scheelite-type CaMoO4 (I41/a) was studied in DFT (LDA) (remark: the highest polar mode's), where its TO phonon at Γ equals 800 cm⁻¹.